Computed values

Tricarbonyl(trimethylenemethane)ruthenium adsorbed on a full inhibitor layer of 3-hexyne (bound by hexyne → C6H9* + ½ H2; 3.4 per nm²) on Co (0001), bare (1.47 nm² periodic slab model) was studied in r2SCAN+rVV10, where its nearest-neighbour distance from the molecule's C to inhibitor H equals 2.70 Å, its h(Ru) of the precursor above the uppermost heavy atom of the unperturbed layer equals 2.7 Å and its total Bader charge of the adsorbed molecule equals -0.02 e.
Within RPBE + transition-state theory with r2SCAN vibrations, pentatungsten trisilicide (W5Si3) (I4/mcm, No. 140) (off-stoichiometric, +0.2 at.% Si) (remark: the same calculation in r2SCAN missed its lab check on diffusion in compounds; leaves out a mechanism that could be faster; a lower path may exist) is found to have an Arrhenius activation energy of the c-axis mass-transport diffusion coefficient of complete formula units (not a tracer coefficient) at 300 °C of 2.72 eV, a base-10 logarithm of the formula-unit diffusion coefficient for net, non-tracer transport parallel to c, in cm²/s, at 100 °C of -39.1, a base-10 logarithm of the formula-unit diffusion coefficient for net, non-tracer transport parallel to c, in cm²/s, at 300 °C of -26.3 and a base-10 logarithm of the formula-unit diffusion coefficient for net, non-tracer transport parallel to c, in cm²/s, at 400 °C of -22.7.
Within B2GP-PLYP-D3(BJ)//ωB97X-D3(BJ), the gas-phase dissociation Hf(NMe2)3(OEt) → Hf(NMe2)2(OEt) + NMe2 (remark: not checked against measurements) is found to have a bond cleavage energy at 0 K of 4.15 eV.
the reaction Cu(dmap)2* → Cu(CH3N(CH3)CH2CH(CH2)O)(dmap)* + H* on Al-terminated θ-CuAl2(001) (dmap: 1-dimethylamino-2-propoxide) was studied in harmonic transition-state theory on r2SCAN+rVV10//rev-vdW-DF2 (remark: the same calculation in rev-vdW-DF2 missed its lab check on barriers), where its log10 of the rate constant of the forward reaction in s⁻¹ at 200 °C equals -1.4, its log10 of the rate constant of the forward reaction in s⁻¹ at 300 °C equals 1.0, its log10 of the rate constant of the forward reaction in s⁻¹ at 400 °C equals 2.8 and its common logarithm of the reaction probability per molecule striking the surface from the gas at 300 °C equals 0.0.
Within r2SCAN+rVV10, the reaction Si-H + H2 → Si-H + H2 of one molecule with one Si-H bond in amorphous SiN:H containing 20 at.% hydrogen (modeled as Si44N62H26) (at one 1.47 Å bond picked for a low product, with the attacked Si bonded to 1 H and 3 N, and the leaving H to 1 Si, with the molecule beside it, before it reacts) (remark: the glass is a bond-switching model) is found to have a Bader atomic charge Q of the attacked silicon centre of 2.96 e, a Bader charge of the leaving hydrogen of -0.66 e, a net atomic charge of the molecule's attacking H from Bader analysis of -0.02 e and a net Bader charge on the transferring H of 0.02 e.
Within r2SCAN+rVV10, orthorhombic Pca2₁ Hf0.5Zr0.5O2 (ε = +1% (biaxial), (001) film, Hf16Zr16O64 SQS supercell, uniform P reversal, spacer and polar layers trading places) (remark: not checked against measurements) is found to have a ferroelectric switching energy barrier of 62.3 meV per formula unit and a ferroelectric polarization Ps along c, half of the total reversal 2P_s of 50.2 μC/cm².
ZrOs2 (P6_3/mmc, No. 194) (after r2SCAN structural relaxation) was studied in r2SCAN + Boltzmann transport with a constant mean free path (remark: not checked against measurements), where its transverse ordinary magnetoresistance Δρ/ρ0 (three-axis mean, B × mean free path = 100 T·nm) equals 2.7 %, its transverse ordinary magnetoresistance Δρ/ρ0 (three-axis mean, B × mean free path = 1000 T·nm) equals 73 %, its orbital LMR at B × MFP = 100 T nm (mean of three axes) equals 1.4 % and its orbital LMR at B × MFP = 1000 T nm (mean of three axes) equals 28 %.
Within r2SCAN-D4/SMD//B3LYP-D4, F⁻-mediated splitting of B(OH)2-OB(OH)2 (B2O3 model cluster) at its B–O bond under aqueous conditions (associative attack at 1 molar etchant, with 3 more water molecules included explicitly) (remark: this method missed its lab check; the change with temperature is unreliable) is found to have a log10 of the Eyring rate constant per bond (s⁻¹) at 80 °C and 1 M etchant of 2.4.
Within DD-r2SCAN, interstitial vanadium in diamond cubic silicon (ground-state structure at each charge state q) (remark: the spin is unsure) is found to have a V_rel (q = +1, EF = VBM) of 6.9 Å^3, a relaxation volume in charge state +1 with the Fermi level at the conduction band minimum of 4.1 Å^3, a gradient of formation energy against tensile biaxial strain, (001) plane, charge +1, p-type limit (EF at VBM) of -54 meV/% and a strain sensitivity of the charged-state formation energy at the VBM, q = +1, uniaxial tensile stress along [110], signed per unit tensile strain of -25 meV/%.
A surface Ru atom (bonded to 9 Ru, and to C of the adsorbate; level with the adsorbate-free surface's top heavy atom; one of 3 alike) beside the adsorbed product of the step NMe2* → NMe* + CH3* (earlier: NMe2 is adsorbed alone) on bare Ru(0001) (coverage 0.99 per nm²) was studied in r2SCAN+rVV10 (remark: the product may have lower forms), where its shortest Ru–Ru bond length equals 2.58 Å, its longest Ru–Ru bond length equals 2.77 Å and its Ru(surface)-C(adsorbate) bond distance equals 2.30 Å.
Within scalar-relativistic MP2, a single gas-phase pair of neutral Fe atoms (most stable electronic state found, E = 0 for the dissociated atoms) (remark: not checked against measurements; less sure, as one determinant describes the pair poorly; far from CCSD(T), as second order isn't enough) is found to have an interatomic potential at 1.6 Å of -9.652 eV.
A Zn atom (bonded to 4 O; 3.92 Å from the defect) at an O vacancy (charge +2; the missing O was bonded to 2 In and 2 Zn; nearest metals Zn at 2.1 Å, In at 2.4 Å, In at 2.5 Å, Zn at 2.5 Å and In at 3.2 Å) in amorphous multicomponent oxide with In, Ga and Zn cations in a mole ratio of 3:1:2 was studied in HSE06 on r2SCAN geometries (remark: such values missed their lab check; a learned potential made the glass), where its ⁶⁷Zn quadrupole coupling constant (C_Q) equals 23.9 MHz.